First-principles data

At the r2SCAN+rVV10 level, wurtzite aluminium nitride (P63mc) (biaxial ε∥ = -1%, (0001) plane) shows an electron effective mass of 0.31 m_e.

At the PBEsol level, anatase TiO2 (I41/amd) (+2% biaxial strain in the (001) plane, other dimensions held) shows an electron effective mass of 0.58 m_e. In experiments on unstrained TiO2 (anatase, I41/amd), the electron mass is 1 m_e (approximate).

At the WC level, KO3Br (R3m) (ε_biax = +3.6% in the (0001) plane, all other strains zero) shows an electron effective mass of 0.76 m_e.

At the PBEsol level, 3C-gallium monophosphide shows an electron effective mass of 0.31 m_e. Measurements on it find an electron mass of 0.25 m_e (n-type, cyclotron mass, B along [100], pulsed-field cyclotron resonance).

According to LDA, 2H-stannic sulfide (P-3m1) has an electron effective mass of 0.35 m_e.

According to mBJ, ScAlN2 (P4/mmm) (+2.4% uniaxial strain along [110]) has an electron effective mass of 0.38 m_e.

According to PBEsol, Li3P (trilithium phosphide) (Fm-3m) has an electron effective mass of 0.45 m_e.

At the PBEsol level, MgZn2O3 (I4/mmm) (-2.25% uniaxial strain along [001]) shows an electron effective mass of 0.24 m_e.

At the PBEsol level, CaZn2P2 (P-3m1) (under uniaxial strain of -2% in the [0001] direction) shows an electron effective mass of 0.32 m_e.

According to LAK, InAl2Sb3 (P3m1) has an electron effective mass of 0.07 m_e.

According to GFN1-xTB (tight binding), zinc-blende Si0.5Ge0.5 (at a pressure of 1.5 GPa) has an electron effective mass of 0.30 m_e.

According to PBE+D3(BJ), ordered Mg0.5Hg0.5S (P-4m2) (under uniaxial strain of -3% in the [001] direction) has an electron effective mass of 0.15 m_e.